Computed values

## tetragonal Ga$_2$AlSb$_3$ in I$\bar{4}$m2
GW (G0W0 from PBE) results
calculated lowest direct bandgap: 1.059 eV

## GeSi3O8 in C2, -1.2% biaxial strain in the (001) plane
PBEsol results
calculated lowest direct bandgap: 4.786 eV

## monoclinic YSc$_2$AlN$_4$ in C2/m, under biaxial strain of -2% in the (100) plane
PBE results
calculated lowest direct bandgap: 1.080 eV

## tetragonal Cs$_2$Ba$_2$Cl$_3$Br$_3$ in P$\bar{4}$m2
LAK results
calculated lowest direct bandgap: 4.465 eV